Simulation summary

According to HSE06@PBE, LaYLu2O6 (space group Pm) (-1% uniaxial strain along [100]) has a calculated band gap of 5.37 eV.
At the optB86b-vdW level, Al₅Co₂MnPtNi (space group #6) (cell parameters taken from Fe₅Co₂MnPtNi) shows a calculated band gap of 0.00 eV.
According to PBE+rVV10L, KYF₂I₂ (space group #160) has a calculated band gap of 0.43 eV.
At the PBE level, alpha-disodium disulfide shows a calculated band gap of 0.81 eV.
According to PBE0@PBE, zinc-blende GeC (space group F-43m) (+3% biaxial strain in the (001) plane) has a calculated band gap of 2.47 eV.
At the HSEsol level, inverse perovskite Ca₃SnO shows a calculated band gap of 0.35 eV.
According to PBEsol, an isolated sheet of ordered W₀.₅Mo₀.₅O₃ (uniaxial Δa/a_0 = +2.4%, with a the shortest lattice vector) has a calculated band gap of 0.96 eV.
According to PBE, Cd2ZnS2Se (space group P3m1) (+2.25% biaxial strain in the (0001) plane) has a calculated band gap of 0.78 eV.